Computed values

formula & symmetry & system & functional & result \\
\hline
Pt4Rh2NiAl7 & C2/m & - & r2SCAN & atomic volume 14 Å^3/atom \\
MgCd$_2$SnO$_4$ & Imm2, orthorhombic & at 20 GPa & r2SCAN & unit-cell edge length a 5.489 Å; b 5.611 Å; c 6.227 Å; ρ 7.478 g/cc; avg. NN distance r$_{NN}$ 2.063 Å; shortest Mg–neighbor distance in the first coordination shell 1.981 Å \\
ordered NaSe$_{0.5}$S$_{0.5}$ & P6$_3$mc, hexagonal & +1.6% biaxial strain in the (10-10) plane & DSH & calculated lowest direct bandgap 2.468 eV \\
Co$_2$Ni$_3$Al$_3$ & Amm2, orthorhombic & at 10 GPa & optB88-vdW & total magnetic moment per atom 0.1 μ_B/atom \\
Cd$_3$STe$_2$ & Imm2, orthorhombic & -1% biaxial strain in the (001) plane & r2SCAN & first-shell Cd bond distance (max.) 2.833 Å; lattice strain Δd/d$_0$ of the (001) planes 1.410 % \\
Pt$_4$CuZn$_3$ & I4/mmm, tetragonal & - & r2SCAN & atomic volume 14 Å^3/atom \\
Ti4SnS10 & C2/m & +1.2% biaxial strain in the (001) plane & HSE06+D3 & first-shell Ti bond distance (max.) 2.518 Å; lattice strain Δd/d$_0$ of the (001) planes -0.753 % \\
VPt2SSe5 & P3m1 & spins alternating (10-10) planes & r2SCAN+rVV10 & DOS near E$_F$ (about ±0.4 eV) 0.362 states/eV per atom; largest atomic spin magnetic moment 1.560 μ_B \\
Sc$_4$GeAsTe$_2$ & P2/m, monoclinic & - & PET-OMat-S (machine-learned potential) & formation enthalpy -1.2 eV/atom \\
Ta$_2$Co & I4/mcm, tetragonal & +2% biaxial strain in the (110) plane & PBEsol & E$_{strain}$ 11.42 meV per atom; mean in-plane stress σ$_∥$ (positive = tensile) 5.750 GPa \\
Ti$_3$C$_2$ & R$\bar{3}$m, rhombohedral & at 5 GPa & r2SCAN & atomic volume 12 Å^3/atom \\
Y$_4$BiS$_3$ & I4/mmm, tetragonal & - & HSE06 & lowest zone-center optical phonon frequency (negative if imaginary) 49.26 cm-1 \\